Simulation summary

monoclinic tellurium trioxide (space group C2/m), freestanding sheet, 1 layer by rVV10 -> electron affinity 7.0 eV
NbCoGe (space group F-43m), (110) surface, 14.0 Å film by HISS -> electron affinity 4.0 eV
orthorhombic As1 Ga2 In1 N2(100) slab (space group Imm2), 3.4 Å film by GGA-PBEsol -> electron affinity 4.0 eV
CoTiRhSe4 (space group Cm), (010) surface, 7.0 Å film by GGA-PBEsol -> electron affinity 5.0 eV
ZrS2, sheet by r²SCAN -> electron affinity 5.2 eV
monoclinic ordered HfS1.75Se0.25 (space group Cm), freestanding sheet, 1 layer by rVV10 -> electron affinity 5.2 eV
orthorhombic Bi1 F1 S1 (space group Pnma), freestanding sheet, 1 layer by r²SCAN+D3(BJ) -> electron affinity 3.8 eV
tetragonal La1 O1 P1 Zn1(101) slab (space group P4/nmm), 10.9 Å film by r²SCAN+D3(BJ) -> electron affinity 1.6 eV
Li5CuO4 (space group C2/m), (100) surface, 6.7 Å film by HSEsol -> electron affinity 4.2 eV
gamma-PdCl2 (space group P21/c), sheet, 1 layer by r²SCAN+rVV10 -> electron affinity 5.5 eV
thenardite-type cadmium orthosilicate(001) slab, 5.9 Å film by HSE -> electron affinity 4.8 eV
orthorhombic cesium bromodiiodide(001) slab (space group Pnma), 14.5 Å film by HSE -> electron affinity 3.7 eV
monoclinic Ir1 S4 Sn1 (space group P2/m), freestanding sheet, 2 layers by r²SCAN+D3(BJ) -> electron affinity 5.3 eV
tetragonal Au1 La1 O1(101) slab (space group P4/nmm), 3.5 Å film by r²SCAN+D3(BJ)-ATM -> electron affinity 2.4 eV
tetragonal Br2 Cl4 K2 Mn1(101) slab (space group I4/mmm), 22.6 Å film by r²SCAN -> electron affinity 5.8 eV
Ca2LuSbO6 (space group R-3), (11-20) surface, 11.4 Å film by HSE -> electron affinity 2.7 eV